Calculated properties

With DFT (r2SCAN), we obtain for Sc2ZrO5 [P-1] a density of 4.62 g/cm3, a ΔE vs. competing phases of 35 meV/atom and an energy of cohesion of 7.27 eV per atom.
With DFT (r2SCAN), we obtain for ScBeCuS3 [R3m] a density of 3.50 g/cm3, a ΔE vs. competing phases of 44 meV/atom and an energy of cohesion of 4.79 eV per atom.